hybrid DFT (HSE06) gives the (100) surface of Ca3Ag2 in P4/mbm (12.0 Å film) a calculated E_gap of 0.00 eV. HISS predicts that a neutral Hf vacancy (site 1 of 2) in a sheet of Hf3PtS8 (36-atom cell) (remark: doubtful) has a net spin magnetisation per cell of 4 Bohr magnetons. AM05 predicts that a neutral V-on-Ag antisite in KAg2VO4 in I-42m (32-atom cell) (remark: doubtful: the moment doesn't fit the electron count, so bands are partly filled on this k-mesh) has a net spin magnetisation per cell of 3.48 Bohr magnetons and a largest local magnetic moment (spin contribution) of 1.852 Bohr magnetons. r²SCAN+rVV10 predicts that the (110) facet of YAuAgIn in F-43m (4.9-Å-thick slab) has a N(E) within ~0.2 eV of EF of 0.525 states/eV per atom. DFT (PBEsol) predicts that MgGaAlS3Se in P1 has a calculated E_gap of 2.72 eV. DFT (PBEsol) predicts that the (010) facet of CuSnSbSe3 in P21/m (6.0-Å-thick slab) has a specific surface energy of 0.38 J/m2. hybrid DFT (HSE06) gives the (100) facet of RuRhNi2 in I-4m2 (7.2-Å-thick slab) a calculated E_gap of 0.00 eV. SG4 predicts that selenium on the sulfur site (3-fold site) in AgAuS2 in P21/c (doped with 3.12% selenium) has a calculated largest energy gap near the Fermi level of 0.423 eV and a calculated energy gap between occupied and unoccupied states of 0.423 eV. DFT (r2SCAN) predicts that the (110) facet of HfRuCoAl in F-43m (4.3-Å-thick slab) has a specific surface energy of 2.32 J/m2. DFT (r2SCAN) predicts that the (100) facet of TaV2Co5 in I4/mmm (5.4-Å-thick slab) (remark: doubtful: it includes the strain energy of another functional's geometry) has a specific surface energy of 2.78 J/m2. DFT (PBEsol) gives O substituting for F (6-fold site) in K2ZnF4 in I4/mmm (1 in 20) a calculated energy gap between occupied and unoccupied states of 0.000 eV. hybrid DFT (HSE06) predicts that the (10-10) facet of AuCu in R-3m (12.2-Å-thick slab) has a workfunction of 4.74 eV. hybrid DFT (HSE06) predicts that phosphorus on the selenium site in RbFeSe2 in C2/c (site fraction 1/16) has a substitution energy E_sub of 2.18 eV. MS-PBEl gives the (010) facet of Ba4Ag2N in P21/m (3.8-Å-thick slab) (remark: doubtful: the cells may differ in a second way, such as a distortion that only some of them made, so their differences needn't come from the stated change) a N(E) within ~0.2 eV of EF of 1.073 states/eV per atom. hybrid DFT (HSE06) gives SnCdHg2Se4 in I-42m a calculated E_gap of 0.75 eV. mBJ predicts that rhodium on the tin site in Cu3Au-type Pd3Sn (site fraction 1/8) has a calculated energy gap between occupied and unoccupied states of 0.000 eV.